Simulation summary

When TiReSi (space group P-62m, hexagonal) is calculated with r2SCAN, the N(EF) including spin-orbit coupling is 0.22 per eV per atom.

We ran r2SCAN on Mg4IrCu (space group I422, tetragonal) and found that its N(EF) including spin-orbit coupling is 0.19 per eV per atom and its cohesive energy including spin-orbit coupling is 3.13 eV/atom.

We ran r2SCAN on CaRhIrAs2 (space group I-4m2, tetragonal) and found that its N(EF) including spin-orbit coupling is 0.40 per eV per atom.

We ran r2SCAN on Ru2WGa (space group P4/mmm, tetragonal) and found that its N(EF) including spin-orbit coupling is 0.58 per eV per atom.

When AgMn2I6 (space group P-31m, trigonal) is calculated with r2SCAN+U+rVV10, the N(EF) including spin-orbit coupling is 0.64 per eV per atom.

We ran r2SCAN on Ag2Au9Ge (space group P4/mmm) and found that its N(EF) including spin-orbit coupling is 0.37 per eV per atom.

When Mg3AgAu4 (space group P4/mmm) is calculated with r2SCAN, the N(EF) including spin-orbit coupling is 0.26 per eV per atom.

When MgPd2Au (space group P4/mmm) is calculated with r2SCAN, the N(EF) including spin-orbit coupling is 0.46 per eV per atom.

We ran r2SCAN on CoIrAs6 (space group C2/m, monoclinic) and found that its N(EF) including spin-orbit coupling is 0.002 per eV per atom.

We ran r2SCAN on Y2CuAu3Al4 (space group P-4m2) and found that its N(EF) including spin-orbit coupling is 0.41 per eV per atom.

We ran r2SCAN+rVV10 on La4BiSe2S (space group Imma) and found that its N(EF) including spin-orbit coupling is 0.52 per eV per atom.

We ran r2SCAN on HfNiZn2 (space group Cmcm, orthorhombic) and found that its N(EF) including spin-orbit coupling is 0.40 per eV per atom and its cohesive energy including spin-orbit coupling is 3.68 eV/atom.

When Ag8Ga2Sn (space group Imm2, orthorhombic) is calculated with r2SCAN, the N(EF) including spin-orbit coupling is 0.27 per eV per atom.

When AgIn4Bi (space group C2/m, monoclinic) is calculated with r2SCAN, the N(EF) including spin-orbit coupling is 0.37 per eV per atom.

When Y2SbSe (space group Pmmn, orthorhombic) is calculated with r2SCAN+rVV10, the N(EF) including spin-orbit coupling is 0.33 per eV per atom.

We ran r2SCAN on ScPt9Al2 (space group P4/mmm, tetragonal) and found that its N(EF) including spin-orbit coupling is 0.64 per eV per atom and its cohesive energy including spin-orbit coupling is 5.62 eV/atom.

When BaCa2Bi2O7 (space group I4/mmm, tetragonal) is calculated with r2SCAN, the N(EF) including spin-orbit coupling is 0.15 per eV per atom.

When Ca2CdOsO6 (space group R3, rhombohedral) is calculated with r2SCAN, the N(EF) including spin-orbit coupling is 0.36 per eV per atom.

We ran r2SCAN+rVV10 on Sr2AuSb2 (space group C2/m, monoclinic) and found that its N(EF) including spin-orbit coupling is 0.07 per eV per atom.

When La4PNTe2 (space group P2/m, monoclinic) is calculated with r2SCAN+rVV10, the N(EF) including spin-orbit coupling is 0.42 per eV per atom.

We ran r2SCAN on Hf5PtZn4 (space group P4/mmm) and found that its N(EF) including spin-orbit coupling is 0.47 per eV per atom and its cohesive energy including spin-orbit coupling is 4.50 eV/atom.

We ran r2SCAN on AgAuSn2 (space group R3m, rhombohedral) and found that its N(EF) including spin-orbit coupling is 0.37 per eV per atom.

When Hf5CoAs3 (space group Pnma, orthorhombic) is calculated with r2SCAN, the N(EF) including spin-orbit coupling is 0.38 per eV per atom.

When TaWGe (space group P-62m, hexagonal) is calculated with r2SCAN, the N(EF) including spin-orbit coupling is 0.30 per eV per atom.